{"compound": "film of a-Mg₀.₅Y₀.₅O₁.₀₇N₀.₁₂ on 4H-SiC", "method": "r2SCAN meta-GGA", "remark": "a learned potential made the glass", "insulator density [g/cm^3]": 4.12, "high-frequency dielectric constant of the insulator": 3.66}
{"compound": "P63/mmc Ta4AlC3(0001) on R-3m Sb(0001)", "method": "r²SCAN+rVV10", "work of separation (WoS) [J/m2]": 1.87, "minimum interfacial distance [Å]": 2.74, "contact potential [eV]": 0.661}
{"compound": "Ag(111) (Fm-3m) on top of Ag₃PSe₄(010) (Pmn2₁)", "method": "r²SCAN+rVV10", "minimum interfacial distance [Å]": 2.69, "interfacial dipole [eV]": -0.391}
{"compound": "InVO₄(010) (Cmcm)/YOF(01-12) (R-3m) heterostructure, fit 2", "method": "r²SCAN+rVV10 with HSE06 band edges", "valence band offset ΔEv (positive if lower in the substrate) [eV]": -0.910, "conduction band offset ΔEc (positive if lower in the substrate) [eV]": -2.92}
{"compound": "Pt(111) (Fm-3m) on top of PaIr₃(111) (Pm-3m)", "method": "r²SCAN+rVV10", "work of separation (WoS) [J/m2]": 4.78, "minimum interfacial distance [Å]": 2.79, "contact potential [eV]": 1.29}
{"compound": "BeTe(100) (F-43m)/Ba₂ZnO₃(001) (C2/c) heterostructure", "method": "r²SCAN+rVV10 with HSE06 band edges", "valence band offset ΔEv (positive if lower in the substrate) [eV]": 2.59, "conduction band offset ΔEc (positive if lower in the substrate) [eV]": 0.507}
{"compound": "Pd₂Si(0001) (P-62m) on top of BaMg₂As₂(0001) (P-3m1)", "method": "r²SCAN+rVV10", "minimum interfacial distance [Å]": 2.48, "interfacial dipole [eV]": 1.33}
{"compound": "CuPN₂(101) (I-42d)/Si(100) (Fd-3m) heterostructure", "method": "r²SCAN+rVV10 with HSE06 band edges", "valence band offset ΔEv (positive if lower in the substrate) [eV]": -0.783, "conduction band offset ΔEc (positive if lower in the substrate) [eV]": 1.39}
{"compound": "LuPO₄(110) (I4₁/amd)/Ga₂O₃(100) (C2/m) heterostructure", "method": "r²SCAN+rVV10 with HSE06 band edges", "valence band offset ΔEv (positive if lower in the substrate) [eV]": -1.00, "conduction band offset ΔEc (positive if lower in the substrate) [eV]": 3.12}
{"compound": "vertical WSSe/MgAl₂Se₄ heterostructure of monolayers", "method": "r²SCAN+rVV10", "binding energy per unit area [meV/Å²]": 14.3, "vertical distance between the layers [Å]": 3.56, "interfacial dipole [eV]": 0.0639}
{"compound": "Cu(100) (Fm-3m) on top of Ti₃AlN(100) (Pm-3m)", "method": "r²SCAN+rVV10", "work of separation (WoS) [J/m2]": 3.15, "minimum interfacial distance [Å]": 2.40, "contact potential [eV]": 0.476}
{"compound": "Pnma YCrO3(001) on R-3m Sr3V2O8(01-12)", "method": "r²SCAN+rVV10", "work of separation (WoS) [J/m2]": 1.69, "minimum interfacial distance [Å]": 2.24, "interfacial dipole [eV]": 1.16}
{"compound": "C2/m As2Te3(100) on R-3m RbErS2(10-11), fit 2", "method": "r²SCAN+rVV10", "work of separation (WoS) [J/m2]": 0.276, "minimum interfacial distance [Å]": 3.12, "interfacial dipole [eV]": 1.09}
{"compound": "Ti₆Ga₂O", "space_group": "P-3m1", "method": "r2SCAN meta-GGA", "calculated density [g/cm^3]": 5.57, "E_compound − E_competing phases [meV/atom]": 9, "cohesive energy [eV/atom]": 5.04, "DOS(EF) [per eV per atom]": 0.70}
{"compound": "WC(10-11) (P-6m2) on top of SrTa₂O₆(100) (Pnma)", "method": "r²SCAN+rVV10", "remark": "this method failed a lab check: work of separation", "work of separation (WoS) [J/m2]": 1.89}
{"compound": "film of a-Nb₂Ti₂O₉ on 4H-SiC", "method": "dielectric-dependent PBE0", "remark": "a learned potential made the glass", "calculated band gap of the dielectric [eV]": 5.16}
{"compound": "TaNb₂Te₆", "space_group": "C2/m", "method": "r²SCAN+rVV10", "ΔHf [eV/atom]": -0.50}
{"compound": "PbS(100) (Fm-3m)/CaSe(100) (Fm-3m) heterostructure", "method": "r²SCAN+rVV10 with HSE06 band edges", "valence band offset ΔEv (positive if lower in the substrate) [eV]": 0.932, "conduction band offset ΔEc (positive if lower in the substrate) [eV]": -1.47}
{"compound": "SrF₂(110) (Fm-3m)/MoSe₂(0001) (P6₃/mmc) heterostructure", "method": "r²SCAN+rVV10 with HSE06 band edges", "valence band offset ΔEv (positive if lower in the substrate) [eV]": -3.30, "conduction band offset ΔEc (positive if lower in the substrate) [eV]": 4.37}
{"compound": "TiPtGe(110) (F-43m) with a RhTe(10-10) (P6₃/mmc) overlayer", "method": "r²SCAN+rVV10 with HSE06 band edges", "remark": "this method failed a lab check: a barrier's change between two metals on one substrate", "Schottky barrier Φn [eV]": 1.26, "Schottky barrier Φp [eV]": 0.244}
{"compound": "Cmc21 SrBi2Ta2O9(110) on I-42d CuGaSe2(101)", "method": "r²SCAN+rVV10", "work of separation (WoS) [J/m2]": 0.701, "minimum interfacial distance [Å]": 1.86, "interfacial dipole [eV]": -0.743}
{"compound": "RuAl(100) (Pm-3m) on top of BaTe₃(100) (P-42₁m)", "method": "r²SCAN+rVV10", "minimum interfacial distance [Å]": 2.52, "interfacial dipole [eV]": -0.745}
{"compound": "Si₃N₄(11-20) (P6₃/m) on top of MgF₂(110) (P4₂/mnm)", "method": "r²SCAN+rVV10", "work of separation (WoS) [J/m2]": 1.54, "minimum interfacial distance [Å]": 1.71, "interfacial dipole [eV]": 0.580}
{"compound": "Al0.3125Ga0.6875As/In0.125Ga0.875As0.875P0.125 on In0.125Al0.875As(001)", "method": "HSE06 + SOC", "conduction band offset ΔEc (positive if lower in the first layer) [eV]": -0.306, "valence band offset ΔEv (positive if lower in the second layer) [eV]": -0.138, "calculated bandgap of the first layer [eV]": 1.56, "calculated bandgap of the second layer [eV]": 1.12}
{"compound": "Pn-3m Cu2O(111) on 4H SiC(0001)A", "method": "r²SCAN+rVV10 with HSE06 band edges", "valence band offset ΔEv (positive if lower in the substrate) [eV]": 0.530, "conduction band offset ΔEc (positive if lower in the substrate) [eV]": -0.659}
{"compound": "TiSe₂(0001) (P-3m1) on top of Zn₂SnO₄(101) (Imma) [spinel (111)]", "method": "r²SCAN+rVV10", "remark": "this method failed a lab check: work of separation", "work of separation (WoS) [J/m2]": 0.671}
{"compound": "Mo₂C(010) (Pbcn) on top of TiSi(210) (Pnma)", "method": "r²SCAN+rVV10", "work of separation (WoS) [J/m2]": 4.21, "minimum interfacial distance [Å]": 2.11, "contact potential [eV]": -0.136}
{"compound": "Au3Hf on amorphous Al2O3", "method": "r2SCAN meta-GGA", "remark": "a learned potential made the glass; this method failed a lab check: effective work function on HfO₂", "effective work function [eV]": 4.36}
{"compound": "P-31m Li2ZrF6(10-10) on P3221 SiO2(10-11), fit 2", "method": "r²SCAN+rVV10", "minimum interfacial distance [Å]": 1.58}
{"compound": "InGaP₂(001) (P-4m2) [zincblende (100)] with a HoAs(100) (Fm-3m) overlayer, fit 4", "method": "r²SCAN+rVV10 with HSE06 band edges", "remark": "this method failed a lab check: a barrier's change between two metals on one substrate; 4f levels left out", "Schottky barrier Φn [eV]": 1.10, "Schottky barrier Φp [eV]": 0.682}
{"compound": "P4132 Nb3Al2C(100) on Ia-3 In2O3(100)", "method": "r²SCAN+rVV10", "minimum interfacial distance [Å]": 1.79}
{"compound": "LaZn₅(10-10) (P6/mmm) on top of Cu(100) (Fm-3m), fit 4", "method": "r²SCAN+rVV10", "work of separation (WoS) [J/m2]": 2.76, "minimum interfacial distance [Å]": 2.35, "contact potential [eV]": -0.427}